{"compound": "Ga3Al2N2As3", "space_group": "Cm", "method": "PBEsol", "volume [Å³/atom]": 17}